Simulation summary

compound; space group; case; functional; remark; result
MoCrC2; P63/mmc; -; PBEsol; -; density of states within about 0.4 eV of the Fermi energy 0.561 states/eV per atom
BaNi2Ga2; Cmcm; neutral B interstitial, 30-atom cell; PBEsol; -; density of states within about 0.4 eV of the Fermi energy 0.612 states/eV per atom
Nb6AlSn; Pm-3; -; r2SCAN; -; density of states within about 0.4 eV of the Fermi energy 1.115 states/eV per atom
Ta4SiSe8; F-43m; -; HSE06; -; density of states within about 0.4 eV of the Fermi energy 0.494 states/eV per atom
ZrNiGe; P4/nmm; As substituting for Ge, 1 in 8; PBEsol; -; density of states within about 0.4 eV of the Fermi energy 0.547 states/eV per atom
Ni2Se3; R-3c; (0001) surface, 13.0 Å film; r2SCAN; -; density of states within about 0.4 eV of the Fermi energy 0.559 states/eV per atom
HgGeTe; P3m1; substitutional Ga on the Hg site, doped with 11.1% gallium; HSE06; -; density of states within about 0.4 eV of the Fermi energy 0.225 states/eV per atom
gold (Au); Im-3m; -; GW (G₀W₀@PBEsol); -; density of states within about 0.4 eV of the Fermi energy 0.250 states/eV per atom
Sr2MgGa3Sn4; P-4m2; neutral Mg antisite on the Sr site, periodic cell with 30 atoms; r2SCAN; -; density of states within about 0.4 eV of the Fermi energy 0.344 states/eV per atom
Ca2Zn4InGa3; C222; -; PBEsol; -; density of states within about 0.4 eV of the Fermi energy 0.330 states/eV per atom
Mo3Ir; Pm-3n; substitutional Sn on the Ir site, substituted fraction x = 1/8; r2SCAN; -; density of states within about 0.4 eV of the Fermi energy 0.976 states/eV per atom
CuFeCoSnGe; Pmma; -; PBEsol+SOC; -; "density of states within about 0.4 eV of the Fermi energy 0.729 states/eV per atom; highest spin moment of any atom 1.387 μB; maximum absolute m_orb over all atomic sites 0.059 μB"
Hf5AgSn3; P63/mcm; substitutional Ti on the Hf site (7-fold site), substituted fraction x = 1/20; r2SCAN; -; density of states within about 0.4 eV of the Fermi energy 0.649 states/eV per atom
Sr2Pt3AgAl4; P-4m2; substitutional Ca on the Sr site, substituted fraction x = 1/8; HSE06; -; density of states within about 0.4 eV of the Fermi energy 0.429 states/eV per atom
Zr2PdNi3In2; P-4m2; neutral Ni vacancy (site 3 of 3), periodic cell with 32 atoms; HISS; -; density of states within about 0.4 eV of the Fermi energy 0.485 states/eV per atom
Ag2Cu3NiSn2; Pm; neutral Ag-on-Cu antisite (site 3 of 3), 32-atom cell; HSE06; -; density of states within about 0.4 eV of the Fermi energy 0.276 states/eV per atom
UPO4Cl; Cmcm; S substituting for Cl, 1 in 4; v2-sregTM; doubtful; "density of states within about 0.4 eV of the Fermi energy 0.304 states/eV per atom; spin polarization near the Fermi level 99.92 %"
Ti5MoCo4; P4/mmm; -; PBEsol; -; density of states within about 0.4 eV of the Fermi energy 1.064 states/eV per atom
NiAuSn4; P4/mmm; neutral C interstitial, 24-atom cell; HSE06; -; density of states within about 0.4 eV of the Fermi energy 0.365 states/eV per atom
Ti5NbNi6Ag3; Cm; widely separated impurity pair; LDA; -; density of states within about 0.4 eV of the Fermi energy 0.897 states/eV per atom
Pd8AgZn2; C2/m; neutral Pd vacancy (site 2 of 4), periodic cell with 33 atoms; WC; -; density of states within about 0.4 eV of the Fermi energy 0.840 states/eV per atom
RhNi2Al3; P4/mmm; substitutional Li on the Ni site, substituted fraction x = 1/8; r2SCAN; -; density of states within about 0.4 eV of the Fermi energy 0.360 states/eV per atom
In4Sn5; I4/mmm; neutral In vacancy, periodic cell with 27 atoms; HSE06; -; density of states within about 0.4 eV of the Fermi energy 0.422 states/eV per atom
NaCl-type scandium monosulphide; -; -; HSE12s; -; density of states within about 0.4 eV of the Fermi energy 0.428 states/eV per atom
Sr4Zn3Si; Pmm2; neutral H in an interstitial position, periodic cell with 32 atoms; BEEF-vdW; -; density of states within about 0.4 eV of the Fermi energy 0.712 states/eV per atom
Ti3Mo3Ge2Si; P31m; neutral Ge vacancy, periodic cell with 27 atoms; HSE06; -; density of states within about 0.4 eV of the Fermi energy 0.477 states/eV per atom
PdNiGe; P4/nmm; substitutional Al on the Pd site, substituted fraction x = 1/8; v2-sregTM; -; density of states within about 0.4 eV of the Fermi energy 0.391 states/eV per atom
CaCu3Ir4O12; Im-3; substitutional Ag on the Cu site, substituted fraction x = 1/6; SG4; -; density of states within about 0.4 eV of the Fermi energy 0.682 states/eV per atom
Sn2Ge3; C2; substitutional In on the Sn site (next to 2 Ge and 2 Sn), substituted fraction x = 1/12; HSE06; -; density of states within about 0.4 eV of the Fermi energy 0.151 states/eV per atom
SnGe9; Imm2; neutral O in an interstitial position, periodic cell with 30 atoms; EV93; -; density of states within about 0.4 eV of the Fermi energy 0.018 states/eV per atom
V2MoRu; P4/mmm; -; HISS; -; density of states within about 0.4 eV of the Fermi energy 0.340 states/eV per atom
Cs2MoBr6; Fm-3m; neutral He interstitial, 36-atom cell; r2SCAN; -; "density of states within about 0.4 eV of the Fermi energy 0.417 states/eV per atom; spin polarization near the Fermi level 99.88 %; total spin magnetic moment of the cell 8 μB; highest spin moment of any atom 1.707 μB"